Computed values

ZrZn₃ (P6₃/mmc, #194), point defect W_Zr, 1 in 6 by HSE06 (remark: doubtful: it includes the strain energy of another functional's geometry) => energy of substitution 2.70 eV
AuGaS2 (R-3m), (11-20) surface, 3.6 Å film by r2SCAN+D3(BJ) => electron affinity 3.62 eV
MgGaAs (C2, #5) by HSE06 => calculated bandgap energy 0.47 eV
InGaS2Se (Cm), (010) surface, 3.8 Å film by r2SCAN+SOC (remark: doubtful: it includes the strain energy of another functional's geometry) => specific surface energy 0.34 J/m^2
LaNiCuSi₂(100) surface (P4/nmm, #129), 4.1 Å film by r²SCAN => specific surface energy 1.39 J/m^2
Zr2MoGe6 (C222) by PBEsol (remark: without LO-TO splitting) => highest phonon wavenumber at q = 0 (without LO–TO splitting) 264 1/cm
NaYCoWO₆ (P2₁, #4), neutral point defect Y_W, 40-atom cell by r²SCAN => cell spin magnetic moment 15 μ_B, largest single-site spin moment (m_max) 2.940 μ_B
LiTaO3 (Cmcm), (010) surface, 3.8 Å film by PBEsol => ⟨dNN⟩ 1.888 Å, extent of the slab's atomic coordinates along the surface normal 2.303 Å, minimum atomic pair distance r_min 1.819 Å
LaPdAuGe₂(100) surface (P4/nmm, #129), 8.8 Å film by HSE12 => calculated bandgap energy 0.00 eV
Co₂Ni₂Cu, (10-10)-oriented film, about 8 Å thick (on the ordered crystal's own axes), with Pt for the outermost Ni by r²SCAN => density of states within about 0.2 eV of the Fermi energy 0.782 states/eV per atom, spin polarization P close to the Fermi level -60.86 %, largest single-site spin moment (m_max) 2.128 μ_B
FeAlGe (I4mm), neutral Al-on-Fe antisite, 27-atom cell by PBEsol => density of states within about 0.4 eV of the Fermi energy 0.445 states/eV per atom, spin polarization P close to the Fermi level -9.39 %, cell spin magnetic moment 8.92 μ_B, largest single-site spin moment (m_max) 1.223 μ_B
BiTeSe₄ (P2/m, #10), 2D form, 1 layer by rVV10 => formation energy per atom 0.07 eV per atom
ScNi₂B (P3₂12, #153), point defect Pt_Ni, 1 in 18 by PBEsol => energy of substitution -0.69 eV
BaCoNiP₂ (I-4m2, #119) by MACE-MPA-0 (machine-learned potential) => elastic stiffness c44 45.32 GPa, VRH Poisson's ratio 0.287, isotropic aggregate VP 4.971 km s⁻¹, speed of sound (shear waves, polycrystal) 2.718 km s⁻¹, θD from elastic constants 341.6 K
La2ZnCrO6 (R-3), (11-20) surface, 5.5 Å film by r²SCAN => ⟨dNN⟩ 1.949 Å, extent of the slab's atomic coordinates along the surface normal 5.075 Å, minimum atomic pair distance r_min 1.741 Å
NaVF₄(001) surface (P2₁/c, #14), 7.3 Å film by r²SCAN => largest single-site spin moment (m_max) 1.605 μ_B